Task: estimate the r2SCAN+U+rVV10 result for tetragonal Tl$_2$NiFeCl$_6$ [P4/mmm, No. 123].
Answer: net magnetization 0.00 Bohr magnetons per atom

Q: What does DFT (PBE) give for hexagonal LiYAs [P6$_3$/mmc, No. 194]?
A: The mean atomic volume is 19.2 Å^3/atom.

Task: estimate the r2SCAN+rVV10 result for trigonal NaSrLaBr$_6$ [P3, No. 143].
Answer: net magnetization 0.00 Bohr magnetons per atom

Q: What does PBE linear response give for hexagonal Ti$_3$Fe$_3$SiAs$_2$ [P-62m, No. 189] (transition: Néel)?
A: The Curie-Weiss temperature from linear response is 152 K.

Task: estimate the DFT (r2SCAN) result for tetragonal Tl$_2$TeCl$_4$ [I4/mmm, No. 139].
Answer: crystallographic density D$_x$ 4.96 g/cm³, decomposition energy (negative if stable) 47 meV/atom and cohesive energy per atom 2.58 eV atom⁻¹

Task: estimate the DFT (r2SCAN) result for orthorhombic LiMn$_2$O$_3$ [Cmc2$_1$, No. 36].
Answer: computed band gap 0.42 eV

Q: What does DFT (r2SCAN) give for orthorhombic ordered LiGa$_{0.5}$Al$_{0.5}$O$_2$ [Pmn2$_1$, No. 31]?
A: The mean atomic volume is 10.3 Å^3/atom.

Q: What does DFT (PBE) give for CFe2NdSi [Cmcm, No. 63] (spin polarisation off)?
A: The shear modulus is 89 GPa and the E-modulus is 225 GPa.

Q: What does r2SCAN+rVV10 give for Pt4Se3Cl2 [Pmmm]?
A: The enthalpy of formation is -0.43 eV atom⁻¹.

Task: estimate the r2SCAN+U result for trigonal LiCuCr$_2$O$_4$ [P-3m1, No. 164].
Answer: computed smallest direct band-gap energy E$_g$,dir 2.46 eV

Q: What does a study of an altermagnet's splitting in HSE06 (with r2SCAN+U's k-mesh correction) give for tetragonal FeNF$_3$ [I4$_1$md, No. 109]?
A: The HSE06 mean altermagnetic band splitting is 0.090 eV.

Task: estimate the r2SCAN+rVV10 result for trigonal MgTh$_2$N$_3$I [P-3m1, No. 164].
Answer: enthalpy of formation -1.64 eV atom⁻¹

Q: What does hybrid DFT (HSE06) give for monoclinic CsPb$_2$ReO$_6$ [P2$_1$/m, No. 11]?
A: The computed band gap is 2.58 eV.

Q: What does G₀W₀@r2SCAN, before the exciton give for orthorhombic Mg$_2$IrH$_5$ [Cmcm, No. 63]?
A: The computed fundamental gap from G0W0 without electron–hole interaction is 1.58 eV.

Q: What does DFT (r2SCAN) give for rhombohedral ZnBe$_5$N$_4$ [R3m, No. 160]?
A: The net magnetization is 0.00 Bohr magnetons per atom.

Q: What does hybrid DFT (HSE06) give for trigonal LiLaO$_2$ [P3m1, No. 156]?
A: The computed band gap is 5.58 eV.

Task: estimate the DFT (PBE) result for LaUPt4 [F-43m].
Answer: mean atomic volume 19.6 Å^3/atom

Q: What does DFT (r2SCAN) give for AlB2-type LuB$_2$?
A: The E-modulus is 415 GPa.

Task: estimate the DFT (r2SCAN) result for tetragonal BaAg$_2$Te$_2$ [I4/mmm, No. 139].
Answer: crystallographic density D$_x$ 6.83 g/cm³, decomposition energy (negative if stable) 37 meV/atom and cohesive energy per atom 3.35 eV atom⁻¹

Task: estimate the r2SCAN+rVV10 result for monoclinic Si$_2$H$_4$O(OH)Cl [P2$_1$, No. 4].
Answer: mean atomic volume 13.2 Å^3/atom

Task: estimate the r2SCAN+U result for monoclinic MnTcBr$_2$Cl$_4$ [C2, No. 5].
Answer: crystallographic density D$_x$ 3.46 g/cm³

Task: estimate the PBEsol, harmonic result for orthorhombic CsHf$_2$Se$_6$ [Immm, No. 71].
Answer: lowest Γ-point optical phonon frequency (PBEsol, negative if imaginary) 28 cm^-1, PBEsol maximum zone-center phonon frequency without the nonanalytic term 234 cm^-1, min ω$_{ph}$(q) over cell-doubling q (PBEsol, < 0 if imaginary) 11 cm^-1, PBEsol frequency of the most unstable phonon mode (negative, or 0 if no mode is unstable) 0 cm^-1, ω$_{max}$ (PBEsol phonons) 237 cm^-1 and mean vibrational frequency calculated with the PBEsol functional 132 cm^-1

Q: What does r2SCAN+rVV10 give for trigonal Ca$_4$Ni$_3$C$_{18}$ [P-3m1, No. 164]?
A: The enthalpy of formation is -0.06 eV atom⁻¹.

Q: What does DFT (r2SCAN) give for hexagonal Ti$_2$Ta$_5$B$_4$N$_5$ [P-6m2, No. 187]?
A: The computed band gap is 0.00 eV.